Computed values

short-circuited Rh(111)/wurtzite AlN(0001)/Rh(111) capacitor, 8 cation layers thick, fcc Rh strained to match the film, abrupt interfaces, single domain, layers numbered along the polarization direction | r²SCAN+rVV10 (remark: not checked against measurements) | density of states at the Fermi level in cation plane 1: 0.012 per eV per cation | density of states at the Fermi level in cation plane 2: 0.0012 per eV per cation | density of states at the Fermi level in cation plane 3: 0.00015 per eV per cation | density of states at the Fermi level in cation plane 4: 2.8e-05 per eV per cation | density of states at the Fermi level in cation plane 5: 7.9e-05 per eV per cation | density of states at the Fermi level in cation plane 6: 0.00061 per eV per cation
gas-phase dissociative ionization e⁻ + AsH2(NMe2) → AsH(NMe2) + H⁺ + 2 e⁻ | ωB97M-V//ωB97X-D3(BJ) (remark: not checked against measurements) | thermochemical threshold energy at 0 K: 16.29 eV